Computed values

PBE0-D3(BJ)/SMD//B3LYP-D4 gives the aqueous oxidation of the Si-Ge bond of Si(OH)3-GeH3 (a cluster model of SiGe) by H2O2 with F⁻ (3 further explicit waters, etchant at 1 mol/L, its parts already together, multistep oxidation) (remark: this method missed its lab check; the change with temperature is unreliable; ωB97M-V's barriers for Ge and SiGe are far above those from measured etch rates) a decadic logarithm of the Eyring–Polanyi rate per bond in s⁻¹ at 80 °C with the pre-formed etchant complex at 1 mol dm⁻³ of 4.9.